{"formula": "orthorhombic BaSrHfPbO6", "sg": "#25", "xc": "PBEsol", "V/N [Å³ per atom]": 14.7}